Calculations on diffusion of interstitial Ti in tungsten mononitride (WN) in Pm-3m with optB86b-vdW on r2SCAN geometries (remark: not checked against measurements; a lower path may be missing) yield a migration barrier (in all three dimensions) of 6.16 eV and a solution energy at the highest saddle (against bulk Ti) of 3.45 eV.
With B2GP-PLYP-D3(BJ)//ωB97X-D3(BJ), we obtain for gaseous TiH2Cl⁻ (triplet, anion of: chlorodihydridotitanium) (remark: the singlet is spin-contaminated, so the true gap is probably about twice this) an electronic energy of the singlet relative to the triplet of 0.33 eV.
With ωB97M-V//ωB97X-D3(BJ), we obtain for the gas-phase dissociative electron attachment e⁻ + BH3(py) → BH2(py)⁻ + H (py: pyridine) (remark: not checked against measurements) a thermochemical threshold energy at 0 K of 2.55 eV.
With RPBE, we obtain for pseudomorphic tungsten on iron (100) (remark: the same calculation in r2SCAN+rVV10 missed its lab check on wetting) an energy per atom to add monolayer 1 from the unstrained bulk metal (negative if it wets) of 0.83 eV, an energy per atom to add monolayer 2 from the unstrained bulk metal of 0.40 eV, an energy per atom to add monolayer 3 from the unstrained bulk metal of 0.47 eV, a change in surface energy from the first monolayer, against the bulk metal of 1.62 J/m², a binding energy per atom of the first monolayer against free atoms (positive if bound) of 6.83 eV and an energy per atom to bury the first monolayer under the substrate's top layer of -0.33 eV.
Calculations on V_NiV_Al in Ni5Al3 in Cmmm (with the a axis shorter than b) with r2SCAN + transition-state theory with r2SCAN vibrations (remark: this method missed its lab check on diffusion in compounds; a lower path may exist) yield a log10 of the defect's own diffusion coefficient in cm²/s at 300 °C (along c) of -12.5.
Calculations on Sr(C5Me5)2 adsorbed on α-cristobalite SiO2(101) with 4.9 single silanols per nm² (coverage 0.61 per nm², reacted: split into SrC10H15 (on O) and C10H16 (with H from the surface, unbound), 5 Sr-C bonds opened) with RPBE-D3//r2SCAN+rVV10 (remark: the same calculation in r2SCAN+rVV10 missed its lab check; other products may be lower) yield a reactive adsorption energy from the gas (negative if exothermic) of -2.26 eV.
With harmonic transition-state theory on r2SCAN+rVV10//rev-vdW-DF2, we obtain for the reaction WO2I2* → WO2I* + I* on Si-terminated tetragonal WSi2(112) (remark: the same calculation in rev-vdW-DF2 missed its lab check on barriers; the surface itself rearranges; the saddle is mainly another motion than the bond's breaking) a log10 of the forward rate constant in s⁻¹ (200 °C) of 12.6, a log10 of the forward rate constant in s⁻¹ (300 °C) of 12.6 and a log10 of the forward rate constant in s⁻¹ (400 °C) of 12.5.
With RPBE//rev-vdW-DF2, we obtain for the reaction Cu(CF3C(O)CC(CF3)O)(cod)* → Cu(cod)* + CF3C(O)CC(CF3)O* on Al-terminated θ-CuAl2(001) (cod: 1,5-cyclooctadiene) (remark: the barrier may be far too high, as the path may not begin at the reactant's lowest pose; the top lies below the separated reactants or products) an activation barrier from the adsorbed reactant of -0.09 eV.
With r2SCAN+rVV10, we obtain for tetragonal ZrO2 (P42/nmc) with cation sites 3.12% occupied by Ge and O sites 1.56% vacant, uncompensated (stress-free, one quasi-random Zr31GeO63 cell) (remark: this method missed its lab check) an energy relative to the polar Pca21 phase of 6.7 meV per formula unit.
Calculations on N2H4 on the Ge(100)-(2×1):H surface, one H on every dimer atom (coverage 0.78 per nm², intact) with rev-vdW-DF2//r2SCAN+rVV10 (remark: not checked against measurements) yield an adsorption energy (negative if bound) of -0.27 eV.
Calculations on an O atom (bonded to 1 In and 3 Zn; to 2 In and 1 Zn without the defect; 2.52 Å from the defect) at an O vacancy (charge +2; the missing O was bonded to 1 Ga and 2 Zn; nearest metals Zn at 2.1 Å, Zn at 3.1 Å, Zn at 3.3 Å, Zn at 3.4 Å and In at 3.4 Å) in amorphous InGaZnO4 with a low mass density of 5.24 g cm⁻³ with r²SCAN (remark: such values missed their lab check; a learned potential made the glass; includes a lasting rearrangement of the glass; the sign means little, as η is near 1) yield a quadrupole coupling C_Q of ¹⁷O of -3.53 MHz and a field-gradient asymmetry η of 0.97.
Calculations on MoO2Cl2 adsorbed on a full inhibitor layer of methanesulfonic acid (bound by MeSO3H + OH* → CH3SO3* + H2O; 3.6 per nm²), less one molecule per cell, on non-crystalline Al2O3 with 7.2 surface OH groups per square nanometer (1.11 nm² cell) with ωB97M-V//r2SCAN+rVV10 (remark: not checked against measurements; includes a rearrangement of the surface; one patch of a glass that a learned potential made; the slab has a lower form) yield a molecular adsorption energy (negative if bound) of -1.23 eV.
Calculations on CH3 adsorbed on C54-TiSi2(111) with Si termination with rev-vdW-DF2 yield a shortest bond from adsorbate C to surface Si of 1.91 Å and a longest C-H bond length within the adsorbate of 1.12 Å.
Calculations on the ZnCl(C2H4)⁺ + Cl + 2e⁻ channel in electron ionization of gaseous ZnCl2(C2H4) with PBE0-D3(BJ)//ωB97X-D3(BJ) (remark: not checked against measurements) yield a thermochemical threshold energy at 0 K of 11.00 eV.
Calculations on L12 ScPt3 with RPBE + Boltzmann transport with electron-phonon scattering (remark: the same calculation in r2SCAN missed its lab check on Hall coefficients for a constant mean free path) yield an ordinary weak-field Hall coefficient at 295 K (negative if electron-like) of 2.52 ×10⁻¹⁰ m³/C and a phonon-limited Hall mobility at 295 K of 14 cm²/(V s).
Calculations on a 4-layer stack of InSe in AbbA CaaC BccB CbbC stacking (sites lettered from the bottom, anions in capitals) with optB86b-vdW (remark: not checked against measurements) yield a lattice constant (fixed at the lone layer's) of 4.022 Å, an interlayer binding energy (per interface) of 18.72 meV/Å², an electrostatic potential step (vacuum above minus below) of 12.2 mV and an out-of-plane 2D polarization (positive upward) of 0.108 pC/m.
With r2SCAN ΔSCF, we obtain for the C–H complex (C_Si–H_i) in β-trisilicon tetranitride (charge -1, atom: C with 1 H at 1.09 Å and 3 N at 1.48 to 1.54 Å, part of the defect) (remark: such values missed their lab check) a core-level C 1s binding-energy shift (relative to C on Si's site at charge 0) of -1.98 eV, an initial-state part of the C 1s shift (relative to C on Si's site at charge 0) of -2.20 eV and a final-state (screening) part of the C 1s shift (relative to C on Si's site at charge 0) of 0.22 eV.
With transition-state theory on ωB97M(2)//PBE0-D3(BJ), we obtain for the gas-phase reaction SnMe3(NHtBu) → SnMe3(NH2) + Me2C=CH2 (remark: not checked against measurements) a log10 of the high-pressure rate constant in s⁻¹ (200 °C) of -16.7, a log10 of the high-pressure rate constant in s⁻¹ (300 °C) of -11.5 and a log10 of the high-pressure rate constant in s⁻¹ (400 °C) of -7.8.
With ωB97M-V//ωB97X-D3(BJ), we obtain for the gas-phase ion-pair formation e⁻ + GaH(NH2)2 → Ga(NH2)2⁺ + H⁻ + e⁻ (remark: not checked against measurements) a thermochemical threshold energy at 0 K of 9.37 eV.
Calculations on an O atom (bonded to 3 In and 1 Zn; to 2 In and 1 Zn without the defect; 3.24 Å from the defect) at interstitial H (charge +1; as a hydroxyl; nearest metals Zn at 2.3 Å, In at 2.6 Å, Ga at 2.7 Å, In at 2.7 Å and In at 2.9 Å) in a-In–Ga–Zn–O with cation ratio In:Ga:Zn = 4:1:1 with HSE06 on r2SCAN geometries (remark: such values missed their lab check; a learned potential made the glass; includes a lasting rearrangement of the glass) yield a quadrupole coupling C_Q of ¹⁷O of 1.68 MHz.
With PBEsol on HSE06 geometries, we obtain for interstitial O in o-hafnium dioxide in Pca21 (charge +1, spin 1/2, about C1 symmetry, nucleus: O with 3 Hf at 2.06 to 2.15 Å, 2.55 Å from the atom with the most spin) (remark: this charge is never the stable one; the electron may be partly the host's own) an isotropic ¹⁷O hyperfine coupling a of -7.00 MHz, an axial ¹⁷O hyperfine coupling b (A∥ = a + 2b) of -8.13 MHz, a quadrupole coupling eQVzz/h of ¹⁷O of 2.22 MHz and a net spin on the atom (in its Voronoi cell) of 0.051 electrons.
With LC-ωPBE-D3(BJ)/SMD//B3LYP-D4, we obtain for the aqueous cleavage of the Si-F bond of Si(SiH3)3-F (a cluster model of silicon after a halogen's etch) by water (helped by H3PO4) (3 further explicit waters, etchant at 1 mol/L, direct path with no adduct) (remark: this method missed its lab check) a Gibbs energy barrier at 25 °C (largest rise from the reactants or any minimum reached first) of 66.6 kJ/mol and a log10 of the Eyring rate per bond in s⁻¹ (25 °C, 1 mol/L of etchant) of 1.1.
With DFT-LDA, we obtain for the polar Pca2₁ phase of HfO2 with 3.12 cat.% Ca and compensating vacancies on 1.56% of O sites ((111) film at -1% biaxial strain, one quasi-random Hf31CaO63 cell, single domain, axis 1 the long one and 3 along the polarization as counted from fluorite) (remark: not checked against measurements) an elastic constant C44 of 93 GPa, an elastic constant C55 of 96 GPa and an elastic constant C66 of 134 GPa.
Calculations on a Si atom (in ClSi; bonded to Cl, and to Ni and 2 Si of the surface) of reacted SiCl2 (split into ClSi (on Ni and Si) and Cl (on Si)) on clean (010) face of orthorhombic NiSi (Pnma, shortest axis b) (coverage 0.89 per nm²) with RPBE ΔSCF on r2SCAN+rVV10 geometries (remark: its lab check passed, but had no case like this; the thin slab distorts; the surface is metastable, as it has a lower form; other products may be lower) yield a core-level Si 2p3/2 binding energy (from the Fermi level, calibrated to one measured line) of 99.80 eV and a core-level Si 2p3/2 binding-energy shift (relative to the substrate's own line) of 0.12 eV.
With HSE06 on r2SCAN geometries, we obtain for an O atom (bonded to 1 In, 1 Ga and 2 Zn; 2.75 Å from the defect) at interstitial H (charge +1; as a hydroxyl; nearest metals In at 2.3 Å, In at 2.5 Å, In at 2.6 Å, Ga at 2.6 Å and In at 3.2 Å) in a-In–Ga–Zn–O with cation ratio In:Ga:Zn = 5:1:3 (remark: such values missed their lab check; a learned potential made the glass) a quadrupole coupling C_Q of ¹⁷O of 2.69 MHz.
Calculations on subsurface B_i in Mo(110) (1.8 B atoms/nm², most stable site up to 2.15 Å deep) with rev-vdW-DF2 (remark: this method missed its lab check on pure metals) yield an absorption energy (B taken from gaseous BH3 minus 3/2 H2, negative if exothermic) of -0.34 eV and an energy relative to B on the surface of 0.61 eV.
With ωB97M-V/SMD//B3LYP-D4, we obtain for Si–O bond cleavage by H3PO4 in the low-k organosilicate cluster model Si(CH3)2(OH)-OSi(OH)3 in aqueous solution (3 further explicit waters, etchant at 1 mol/L, direct path with no adduct) (remark: this method missed its lab check) a Gibbs energy barrier at 25 °C (largest rise from the reactants or any minimum reached first) of 94.6 kJ/mol, a log10 of the Eyring rate per bond in s⁻¹ (25 °C, 1 mol/L of etchant) of -3.8 and a log10 of the second-order Eyring rate constant per bond in L mol⁻¹ s⁻¹ (25 °C, dilute limit) of -3.8.
With HSE06 ΔSCF on r2SCAN+rVV10 geometries, we obtain for a Cl atom (in Cl2HSi; bonded to Si; one of 2 alike) of the adsorbed product of the step Si-H* + SiHCl3 → Si-SiHCl2* + HCl on Si(100)-(2×1), with one H on each dimer atom (coverage 0.85 per nm²) (remark: its lab check passed, but had no case like this; the product may have lower forms) a core-level Cl 2p3/2 binding energy (from the vacuum level of the adsorbate-free surface, calibrated to one measured line) of 204.42 eV.
With scalar-relativistic r2SCAN, we obtain for an isolated neutral B–Sn atom pair (lowest electronic state found) an energy of the next electron configuration found above the lowest (0.2 Å apart) of 0.31 eV, an energy of the next electron configuration found above the lowest (0.25 Å apart) of 0.35 eV, an energy of the next electron configuration found above the lowest (0.9 Å apart) of 0.68 eV, an energy of the next electron configuration found above the lowest (1 Å apart) of 0.40 eV, an energy of the next electron configuration found above the lowest (1.1 Å apart) of 0.37 eV and an energy of the next electron configuration found above the lowest (1.2 Å apart) of 0.53 eV.
Calculations on loss of a C atom from CHCH(C)O* to the Rh(211) surface, leaving CHCHO* + C* with RPBE//rev-vdW-DF2 yield an activation barrier from the adsorbed reactant of 0.42 eV.
Calculations on an ordered monolayer of the sulfonic acid C8H18O3S (R-SO3H → RSO3* + ½ H2, R = octyl) on unmodified cobalt (0001) (3.81 molecules per nm², 1 per cell) with rev-vdW-DF2 (remark: this kind of calculation missed its lab check; such tilts were far too large) yield a tilt of the tails from the surface normal of 50 degrees.
With harmonic transition-state theory on rev-vdW-DF2, we obtain for the reaction Ti(N(CH3)2)* → Ti(CH3NCH2)* + H* on Al-terminated Al3Ti(110) (remark: this method missed its lab check on barriers; the program warned about an electronic state; the barrier may be too low, as DFT didn't follow the whole path) a log10 of the forward rate constant in s⁻¹ (200 °C) of 8.1, a log10 of the forward rate constant in s⁻¹ (300 °C) of 8.9 and a log10 of the forward rate constant in s⁻¹ (400 °C) of 9.5.